Simulation summary

## amorphous phase of In-Ga-Zn-O with 5:1:6 cation stoichiometry, O atom (bonded to 2 In and 1 Ga; 3.88 Å from the defect) at an O vacancy (charge 0; the missing O was bonded to 1 In, 1 Ga and 1 Zn; nearest metals Ga at 1.5 Å, Zn at 1.7 Å, In at 2.4 Å, Zn at 3.2 Å and In at 3.7 Å)
LAK on r2SCAN geometries results
remark: such values missed their lab check; a learned potential made the glass
quadrupole coupling C_Q of ¹⁷O: 4.46 MHz

## the gas-phase dissociative ionization e⁻ + IrCp(OH2) → Ir(OH2)⁺ + Cp + 2 e⁻
ωB97M-V//ωB97X-D3(BJ) results
remark: not checked against measurements; includes a large, rough spin-orbit shift; a ground state's spin is unsure
thermochemical threshold energy at 0 K: 10.52 eV

## reaction Al(CH3)2(Cp)* → Al(CH3)2* + (Cp)* on Al-terminated θ-CuAl2(001)
harmonic transition-state theory on r2SCAN+rVV10//rev-vdW-DF2 results
remark: the same calculation in rev-vdW-DF2 missed its lab check on barriers; DFT didn't follow the whole path
log10 of the forward rate constant in s⁻¹ (200 °C): 10.0
log10 of the forward rate constant in s⁻¹ (300 °C): 10.5
log10 of the forward rate constant in s⁻¹ (400 °C): 10.8
log10 of the backward rate constant in s⁻¹ (300 °C, per site at unit coverages): 7.4
log10 of the reaction probability per collision from the gas (300 °C): 0.0

## wurtzite ZnO, nitrogen dopant on an oxygen site (N(O)), charge +1, spin 1, about C1 symmetry, nucleus: O with 4 Zn at 1.96 to 1.99 Å, 3.15 Å from the atom with the most spin
DFT-HSE06 results
remark: this charge is never the stable one
principal ¹⁷O hyperfine value (smallest in size): 0.55 MHz
principal ¹⁷O hyperfine value (middle in size): 0.72 MHz
principal ¹⁷O hyperfine value (largest in size): -10.1 MHz
core-polarization part of the isotropic ¹⁷O hyperfine coupling: 2.89 MHz

## Ni2ZnGe (Fm-3m)
DFT-PBEsol results
remark: not checked against measurements
squared Drude plasma energy: 46.0 eV²

## the reaction Al(N(CH3)2)2Br* → Al(N(CH3)2)Br* + N(CH3)2* on Al-terminated Al3Ti(110)
rev-vdW-DF2 results
Al-N distance in the transition state (breaking bond): 2.85 Å
magnitude of the transition state's imaginary frequency (rigid slab): 159 cm-1
net Bader charge on the adsorbate in the transition state: -1.41 e
zero-point correction to the forward barrier: -0.04 eV

## amorphous phase of In-Ga-Zn-O with 2:1:1 cation stoichiometry, O atom (bonded to 1 Ga and 3 Zn; 3.74 Å from the defect) at interstitial H (charge -1; as a hydroxyl; nearest metals Ga at 2.4 Å, Ga at 2.7 Å, In at 2.7 Å, Ga at 2.8 Å and Ga at 3.1 Å)
DFT-r2SCAN results
remark: not checked against measurements; a learned potential made the glass; the structure isn't a minimum in HSE06; it may ionize in a larger cell; metals trap two of the electrons, and in HSE06 such forms are almost never as stable as charge +1; without the cell's charged background, about 0.2 eV higher per unit of positive charge; with the core hole its sign may differ
initial-state O 1s binding-energy shift (relative to its element's mean in the defect-free film): 0.42 eV
initial-state O 1s binding-energy shift (relative to the same atom without the defect): -0.11 eV

## Ru (P63/mmc), exchange of a solute Hf atom with a neighboring Ru vacancy, jump distance 2.64 Å, fractional displacement (0.33, 0.67, 0.5)
DFT-r2SCAN results
remark: not checked against measurements
energy barrier: 0.64 eV

## amorphous phase of In-Ga-Zn-O with 5:1:3 cation stoichiometry, O atom (bonded to 3 In and 1 Zn; 2.73 Å from the defect) at an O vacancy holding two H (charge +2; as one H on metal and a hydroxyl; the missing O was bonded to 3 In and 1 Zn; nearest metals In at 2.1 Å, In at 2.1 Å, In at 2.6 Å, Zn at 2.7 Å and In at 3.6 Å)
DFT-r2SCAN results
remark: not checked against measurements; a learned potential made the glass; includes a lasting rearrangement of the glass; without the cell's charged background, about 0.2 eV higher per unit of positive charge; with the core hole its sign may differ
initial-state O 1s binding-energy shift (relative to its element's mean in the defect-free film): 0.18 eV
initial-state O 1s binding-energy shift (relative to the same atom without the defect): 0.07 eV

## amorphous SiO2 with an OH coverage of 4.1 nm⁻², etch step (*O)3SiF + HF(g) → (*O)2SiF2 + *OH (HF breaking the Si-O back bond, with a neighbouring group of the surface as the proton's relay), 1.45 nm² cell, Si site starting with one 1.59 Å bond to F and 1.60, 1.63 and 1.63 Å bonds to O
transition-state theory on r2SCAN+rVV10 results
remark: this method missed its lab check on barriers; one patch of a glass that a learned potential made; one site of one small amorphous model; the reference surface relaxed to a lower form; the surface is metastable, as it has a lower form
log10 of the rate of crossing the barrier in s⁻¹ (from the gas at 1 Torr, per free site, 250 °C): -8.2
log10 of the rate of crossing the barrier in s⁻¹ (from the gas at 1 Torr, per free site, 600 °C): -4.2
log10 of the rate constant of crossing the barrier in s⁻¹ (from the adsorbed state, 25 °C): -16.0
log10 of the rate constant of crossing the barrier in s⁻¹ (from the adsorbed state, 250 °C): -3.9
log10 of the rate constant of crossing the barrier in s⁻¹ (from the adsorbed state, 600 °C): 2.5

## amorphous Si3N4 with 4.3×10¹⁴ cm⁻² NH2 and 4.3×10¹⁴ cm⁻² NH, reaction [C2H3O2]* + Ru(PhEt)(Et-chd) → [C2H3O2]Ru(PhEt)* + Et-chd (Ru(PhEt)(Et-chd) = (1-ethyl-1,4-cyclohexadiene)(ethylbenzene)ruthenium) at a full inhibitor layer of acetic acid (bound by AcOH + NH2* → C2H3O2* + NH3; 4.3 per nm²), 1.16 nm² supercell, gas pressure 10 Pa
transition-state theory on rev-vdW-DF2//r2SCAN+rVV10 results
remark: not checked against measurements; from a constrained structure, not a true saddle; its edge-sharing tetrahedra may be unusually reactive; one patch of a glass that a learned potential made; the products lie above the transition state; the slab has a lower form; with estimated vibrations
log10 of the reaction probability per collision (250 °C): -21.3

## CH3O adsorbed on Pt(111)
rev-vdW-DF2 results
remark: this method missed its lab check
formation energy (against CH4(g), H2O(g) and H2(g)): 1.56 eV

## C2H2 adsorbed on bare Cu(111), coverage 1.14 per nm², intact
r2SCAN+rVV10 results
work function change on adsorption: -0.50 eV

## F_Ni in NiAl(100) (Al-terminated, site depth 1.4 Å), F moves off-site on relaxation
RPBE on rescaled rev-vdW-DF2 geometries results
remark: the same calculation in rev-vdW-DF2 missed its lab check on pure metals; the clean slab may be magnetic; metastable, as the impurity lies over 1 eV lower away from the site
substitution energy (F taken from gaseous HF minus ½ H2, Ni returned to ferromagnetic solid Ni): 1.77 eV

## an interstitial O2 molecule in amorphous In-Zn oxide (In:Zn = 1:2), mean over sites beside voids, Fermi level at the conduction band minimum, against O2 gas
HISS results
remark: a learned potential made the glass; not checked against measurements, and a related check on crystals missed; without dispersion
formation energy (charge 0): 1.26 eV
formation energy (charge -1): 0.02 eV
formation energy (charge -2): -0.79 eV

## clean (110)-oriented RuAl surface, surface Ru atom (bonded to 6 Al and 4 Ru, and to N of the adsorbate; 0.2 Å above the adsorbate-free surface's top heavy atom) beside intact adsorbed HNMe2, θ = 1.00 nm⁻²
RPBE ΔSCF on r2SCAN+rVV10 geometries results
remark: its lab check passed, but had no case like this
core-level Ru 3d5/2 binding-energy shift (relative to the substrate's own line): 0.20 eV

## gas-phase dissociative electron attachment e⁻ + TeMe(NHMe) → TeMe + NHMe⁻
ωB97M-V//ωB97X-D3(BJ) results
remark: not checked against measurements
thermochemical threshold energy at 0 K: 1.51 eV

## polar o-ZrO2 with 18.8% of the cations replaced by Sb and 4.69% of the O sites left vacant as compensation, fully relaxed, single Zr26Sb6O61 SQS
r2SCAN+rVV10 results
remark: not checked against measurements
mean optical permittivity: 5.31

## CH3 adsorbed on the Si-terminated (10-11) surface of hexagonal MoSi2
r2SCAN+rVV10//rev-vdW-DF2 results
remark: the same calculation in rev-vdW-DF2 missed its lab check on binding energies
harmonic free energy of adsorption at 10 Pa (200 °C): -1.21 eV
harmonic free energy of adsorption at 10 Pa (300 °C): -0.98 eV
harmonic free energy of adsorption at 10 Pa (400 °C): -0.74 eV

## PF2* → PF* + F* on Al/Rh-terminated RhAl(110)
harmonic transition-state theory on rev-vdW-DF2 results
remark: this method missed its lab check on barriers; the saddle has no imaginary mode on a rigid slab
log10 of the forward rate constant in s⁻¹ (200 °C): 9.8
log10 of the forward rate constant in s⁻¹ (300 °C): 10.4
log10 of the forward rate constant in s⁻¹ (400 °C): 10.8
log10 of the backward rate constant in s⁻¹ (300 °C, per site at unit coverages): 9.5

## WSi2 (I4/mmm), self-supporting film (orientation (110), thickness 2.27 nm), [1-10] transport, 10 ML slab, 300 K
RPBE on rescaled r2SCAN geometries results
remark: not checked against measurements
ballistic conductance per width (Fermi level shifted by -0.2 eV): 9.41 G₀/nm
ballistic conductance per width (Fermi level shifted by -0.1 eV): 7.94 G₀/nm
ballistic conductance per width (Fermi level shifted by +0.1 eV): 9.93 G₀/nm
ballistic conductance per width (Fermi level shifted by +0.2 eV): 9.65 G₀/nm

## α-Al2O3 (R-3c), vacancy–silicon defect pair (Vac(O)–Si(Al)), in the q = -1 charge state
DFT-r2SCAN results
Bader charge of O (mean over 3 atoms 3.0 Å from the defect's centre): -1.66 e
Bader charge of Al (one atom 3.1 Å from the defect's centre): 2.51 e
Bader charge of O (one atom 3.3 Å from the defect's centre): -1.68 e
Bader charge of O (one atom 3.4 Å from the defect's centre): -1.69 e
Bader charge of Al (one atom 3.5 Å from the defect's centre): 2.51 e
Bader charge of Al (one atom 4.0 Å from the defect's centre): 2.50 e

## atomic silicon adsorbed on rhodium (111) with CO preadsorbed at 7.9 per nm², 1.01 nm² of surface per periodic cell
rev-vdW-DF2 results
net Bader charge on the adsorbate: 0.89 e
work function change on adsorption: -0.38 eV
highest harmonic wavenumber of the adsorbate: 334 cm-1

## system of two uncharged Li atoms in free space, lowest-energy spin-unrestricted solution found
scalar-relativistic r2SCAN results
net number of unpaired spins (0.05 Å apart): 2
net number of unpaired spins (0.07 Å apart): 2
net number of unpaired spins (0.1 Å apart): 2
net number of unpaired spins (0.125 Å apart): 0.00
net number of unpaired spins (0.15 Å apart): 0.00
net number of unpaired spins (0.2 Å apart): 0.00

## amorphous phase of Cu80C20, melted and then quenched
LDA on PBEsol geometries results
remark: some light atoms bonded to each other; not fully relaxed; a learned potential made the glass
density of states at the Fermi level: 0.27 states/(eV atom)

## the reaction Ta(NH)F* → TaNF* + H* on N-terminated ε-TaN(10-11)
optB88-vdW//rev-vdW-DF2 results
remark: the same calculation in rev-vdW-DF2 missed its lab check
activation barrier from the adsorbed reactant: 0.80 eV

## a free-standing (100) film of 6 cation layers cut from polar orthorhombic (Pca21) HfO2, polar axis c, at +3% biaxial strain, bare
r2SCAN+rVV10 results
remark: not checked against measurements; it may have no barrier to the lower form; only metastable
mean bond length of O bound to 2 cations (at the surface): 2.02 Å
mean Bader charge of O bound to 2 cations (at the surface): -1.28 e
mean bond length of O bound to 3 cations (at the surface): 2.08 Å
mean Bader charge of O bound to 3 cations (at the surface): -1.31 e

## Ni2Si (Pnma), randomly placed Si vacancies, 6.2 per 100 lattice sites, or 19% of the Si sites, atoms at rest, averaged over directions
PBEsol + Kubo-Greenwood results
remark: not checked against measurements
residual resistivity: 98.5 μΩ cm
residual resistivity per defect concentration: 16 μΩ cm per % of sites

## Ge-doped rutile TiO2 (1 Ge replacing Ti in 8 formula units), (110) film biaxially strained by +2%, space group C2/m, indexed on the ideal rutile cell with a ≤ b
PBEsol on r2SCAN+rVV10 geometries results
remark: not checked against measurements; for one orientation of the dopants
mean Born effective charge of O along a: -2.87 e
mean Born effective charge of O along b: -2.87 e
mean Born effective charge of O along c: -3.49 e

## rutile TiO2 with 2 Ga_Ti and 1 V_O per 16-f.u. cell, most stable arrangement identified, unstressed, Cm (No. 8), ideal rutile frame with a ≤ b, mechanically clamped monodomain at 0 K
DFT (LDA) results
remark: the same calculation in r2SCAN+rVV10 missed its lab check; functionals disagree on how polar it is; the cell is polar, so this may be a frozen ferroelectric's response; undoped rutile TiO2 comes out much too soft
permittivity between fields of ±1 MV/cm (along c): 212
polarization induced by 1 MV/cm (along c, in the stiffer sense): 15.98 μC/cm²
energy density stored at 1 MV/cm (along c, in the stiffer sense): 6.56 J/cm³
polarization induced by 1 MV/cm (along c, in the softer sense): 21.31 μC/cm²
energy density stored at 1 MV/cm (along c, in the softer sense): 8.34 J/cm³

## cleavage of the Y–O bond by aqueous HF2⁻ in the YF2(H2O)-OY(OH)2(H2O) cluster model of Y2O3, explicit solvation by 3 further H2O, 1 mol dm⁻³ etchant, mechanism in which the metal first coordinates the new ligand
ωB97M-V/C-PCM//B3LYP-D4 results
remark: this method missed its lab check; includes the metal's uptake of water; the metal may hold too few waters; forms with a further bridge, which can be much lower, were left out
Gibbs energy of the reactant complex relative to the separated reactants (25 °C): -135.7 kJ/mol
Gibbs energy of the first transition state relative to the separated reactants (Y-F forms, 25 °C): -125.2 kJ/mol
Gibbs energy of the first intermediate relative to the separated reactants (with the bond whole and a new group other than water on the metal, 25 °C): -200.6 kJ/mol
Gibbs energy of the second transition state relative to the separated reactants (Y-F forms, 25 °C): -147.0 kJ/mol
Gibbs energy of the second intermediate relative to the separated reactants (with the bond whole and a new group other than water on the metal, 25 °C): -218.0 kJ/mol
Gibbs energy of the product complex relative to the separated reactants (25 °C): -158.9 kJ/mol

## Y,F-codoped monoclinic ZrO2 (P21/c) with Y on 12.5% of cation sites and F on 6.25% of anion sites, fully relaxed, single Zr28Y4O60F4 SQS
DFT (LDA) results
remark: not checked against measurements
energy relative to the polar Pca21 phase: -32.1 meV per formula unit